zinc blende GaN with Li on 12.5% of the cation sites and Ta on 12.5% of the cation sites (stress-free, one quasi-random Ga36Li6Ta6N48 cell) was studied in r2SCAN meta-GGA (remark: not checked against measurements), where its total energy relative to the wurtzite structure equals -50.4 meV per formula unit.
The reaction La-O + HCl → La-Cl + H-O of one molecule with one La-O bond in LaAlO3 with an amorphous structure (at one 2.67 Å bond picked as typical, with the attacked La bonded to 7 O, and the leaving O to 1 Al and 3 La at angles of 100°, 102° and 103° to the bond) was studied in r2SCAN+rVV10 (remark: a learned potential made the glass), where its calculated gamma-point energy gap of the simulation cell before exposure to the molecule equals 4.14 eV.